DFT results

PdSiP<sub>2</sub> (Ima2, orthorhombic) by DFT-PBEsol -> volume 18.0 Å3/atom